DFT results

gas-phase oxidative addition Ru(PhEt) + HF → RuH(PhEt)F, PhEt: ethylbenzene
functional: ωB97X-D3(BJ) (ωB97X-V for some structures)
entropy change of the reaction at 298 K and 1 bar: -151.5 J/(mol K)
ΣZPE(products) − ΣZPE(reactants): 8.2 kJ/mol

bimolecular gas-phase exchange SiBr3CH3 + Al(CH3)3 → SiBr2(CH3)2 + Al(CH3)2Br
functional: ωB97X-D3(BJ)
entropy change of the reaction at 298 K and 1 bar: 5.0 J/(mol K)
ΣZPE(products) − ΣZPE(reactants): 5.5 kJ/mol

SiHCl2I + HI → SiCl2I2 + H2 (gas-phase protonolysis)
functional: ωB97X-D3(BJ)
entropy change of the reaction at 298 K and 1 bar: -35.3 J/(mol K)
ΣZPE(products) − ΣZPE(reactants): -7.9 kJ/mol

AlH(CH3)2 + CH3SH → Al(CH3S)(CH3)2 + H2 (gas-phase protonolysis)
functional: ωB97X-D3(BJ)
entropy change of the reaction at 298 K and 1 bar: -42.3 J/(mol K)
ΣZPE(products) − ΣZPE(reactants): -7.2 kJ/mol

bimolecular gas-phase exchange NiCl2 + SiH(CH3)3 → NiHCl + SiCl(CH3)3
functional: ωB97X-D3(BJ)
entropy change of the reaction at 298 K and 1 bar: 14.8 J/(mol K)
ΣZPE(products) − ΣZPE(reactants): -7.0 kJ/mol

the gas-phase protolysis Si(CH3)(NH2)3 + NH3 → Si(NH2)4 + CH4
functional: ωB97X-D3(BJ)
entropy change of the reaction at 298 K and 1 bar: -31.1 J/(mol K)
ΣZPE(products) − ΣZPE(reactants): 2.5 kJ/mol

SnCl4 + CH3SH → Sn(CH3S)Cl3 + HCl (gas-phase protonolysis)
functional: ωB97X-D3(BJ)
entropy change of the reaction at 298 K and 1 bar: -2.2 J/(mol K)
ΣZPE(products) − ΣZPE(reactants): -3.7 kJ/mol

the gas-phase protolysis GaH(CH3)2 + H2 → GaH2(CH3) + CH4
functional: ωB97X-D3(BJ)
entropy change of the reaction at 298 K and 1 bar: 13.6 J/(mol K)
ΣZPE(products) − ΣZPE(reactants): 14.3 kJ/mol

gas-phase oxidative addition Rh(EtCp)(CO) + HBr → RhH(EtCp)Br(CO)
functional: ωB97X-D3(BJ)
entropy change of the reaction at 298 K and 1 bar: -160.0 J/(mol K)
ΣZPE(products) − ΣZPE(reactants): 13.9 kJ/mol

the gas-phase ligand exchange VCl4 + AlH(CH3)2 → VHCl3 + Al(CH3)2Cl
functional: ωB97X-D3(BJ)
entropy change of the reaction at 298 K and 1 bar: 28.6 J/(mol K)
ΣZPE(products) − ΣZPE(reactants): 0.7 kJ/mol

the gas-phase oxidative addition Ru(C2H5)Cp(CO) + PH3 → RuH(C2H5)(PH2)Cp(CO)
functional: ωB97X-D3(BJ)
entropy change of the reaction at 298 K and 1 bar: -158.1 J/(mol K)
ΣZPE(products) − ΣZPE(reactants): 13.5 kJ/mol

MoO(CH3O)3Cl + CH3OH → MoO(CH3O)4 + HCl (gas-phase protonolysis)
functional: ωB97X-D3(BJ)
entropy change of the reaction at 298 K and 1 bar: -29.3 J/(mol K)
ΣZPE(products) − ΣZPE(reactants): -10.6 kJ/mol

the gas-phase ligand exchange Zr(CH3)3Cl + Al(CH3)3 → Zr(CH3)4 + Al(CH3)2Cl
functional: ωB97X-D3(BJ)
entropy change of the reaction at 298 K and 1 bar: 11.2 J/(mol K)
ΣZPE(products) − ΣZPE(reactants): -2.9 kJ/mol

bimolecular gas-phase exchange Pt(CH2CHCH2)2 + GeH4 → PtH(CH2CHCH2) + GeH3CH2CHCH2
functional: ωB97X-D3(BJ)
entropy change of the reaction at 298 K and 1 bar: 70.2 J/(mol K)
ΣZPE(products) − ΣZPE(reactants): -0.6 kJ/mol

abstraction WOF4(g) + GeH3(g) → WOF3(g) + GeH3F(g)
functional: ωB97X-D3(BJ)
entropy change of the reaction at 298 K and 1 bar: 32.1 J/(mol K)
ΣZPE(products) − ΣZPE(reactants): 4.0 kJ/mol

gas-phase protolysis SiH(N(CH3)2)3 + HBr → SiHBr(N(CH3)2)2 + HN(CH3)2
functional: ωB97X-D3(BJ)
entropy change of the reaction at 298 K and 1 bar: 37.4 J/(mol K)
ΣZPE(products) − ΣZPE(reactants): 14.2 kJ/mol

gas-phase protolysis of the Ru–Cp bond in Ru(C2H5)Cp(CO)2 by HBr, giving Ru(C2H5)Br(CO)2 + CpH
functional: ωB97X-D3(BJ)
entropy change of the reaction at 298 K and 1 bar: 40.6 J/(mol K)
ΣZPE(products) − ΣZPE(reactants): 6.0 kJ/mol

gas-phase protonolysis Al(CH3CH(CH3)O)(CH3)(OH) + H2O → Al(CH3CH(CH3)O)(OH)2 + CH4
functional: ωB97X-D3(BJ)
entropy change of the reaction at 298 K and 1 bar: -23.1 J/(mol K)
ΣZPE(products) − ΣZPE(reactants): 4.3 kJ/mol